Simulation summary

DFT (PBE) predicts that an In dopant on a Zn site (In_Zn) in ordered Cd0.5Zn0.5Te (P-4m2) (biaxial ε∥ = -2% on (001), 12.5% In) (remark: doubtful: the moment doesn't fit the electron count, so bands are partly filled on this k-mesh) has a net spin magnetisation per cell of 0.827 Bohr magnetons and a largest single-site spin moment (m_max) of 0.156 Bohr magnetons.

MACE-MPA-0 (machine-learned potential) predicts that the (100) surface of KNiFeAs2 (I-4m2) (5.7 Å film) has a γ_surf of 0.77 J m-2.

DFT-LDA gives the (010) surface of Ga2AlPAs2 (Imm2) (12.0 Å film) (remark: doubtful: it includes the strain energy of another functional's geometry) a γ_surf of 0.81 J m-2.

LAK predicts that a neutral N vacancy (site 4 of 4) in Sn3N4 (P31c) (28-atom cell, Sn-rich) (remark: doubtful: it includes the strain energy of another functional's geometry) has a defect formation enthalpy ΔHf of 2.04 eV.

r2SCAN+rVV10 predicts that a Br dopant on a S site (Br_S) in ordered SnS0.5Se0.5 (Pmn21) (site fraction 1/8) has a substitution energy E_sub of 0.47 eV.

PBEsol+D3 predicts that a Sn dopant on a Si site (Sn_Si) in SiO2 (P6322) (site fraction 1/12) has a calculated largest gap near EF of 3.982 eV and a calculated gap between the highest occupied and lowest unoccupied levels of 3.982 eV. In experiments on undoped SiO2 (quartz, P3121), the band gap is 9.0 eV (approximate).

SevenNet-l3i5 (machine-learned potential) gives NiCoB(1 1 0) (Fmmm) (7.1 Å thick) a γ_surf of 2.59 J m-2.

DFT (PBE) gives θ-Al2O3(1 1 0) (C2/m) (11.4 Å thick) an ionization potential (IP) of 6.42 eV.

DFT (PBEsol) predicts that a Sb dopant on a Si site (Sb_Si) in SnZnSi2O7 (C2) (site fraction 1/6) (remark: doubtful) has a net spin magnetisation per cell of 0.926 Bohr magnetons.

rev-vdW-DF2 gives an atomically thin sheet of alpha-SnS (3-layer) a cleavage energy of 0.52 J m-2.

DFT (PBEsol) predicts that Bi2Pt2HfBa (R3m) has a density of states within about 0.4 eV of the Fermi energy of 0.322 states/eV per atom.

DFT (PBE) predicts that the (100) surface of Ga5P3As2 (I-4m2) (4.0 Å film) has an average nearest-neighbour interatomic distance of 2.337 Å, a distance between the top and bottom atomic planes of the slab of 6.397 Å and a minimum distance between any two atoms of 2.301 Å.

DFT (PBEsol) predicts that Au substituting for Cu (site 3 of 3) in Pd3Cu3In2 (Pmm2) (16.7% Au) has a density of states within about 0.4 eV of the Fermi energy of 0.314 states/eV per atom.

PBEsol+D3 predicts that the (010) surface of BaNCSCl (P21/m) (4.6 Å film) has a calculated E_gap of 4.17 eV.

hybrid DFT (HSE06) gives neutral Al on the Se site (Al_Se) in ordered AlSe0.5S0.5 (P-6m2) (32 atoms per supercell) (remark: doubtful) a net spin magnetisation per cell of 1 Bohr magnetons.

DFT (PBEsol) predicts that BaSrRh4Ge4 (C2/m) has a θD from elastic constants of 322.3 K.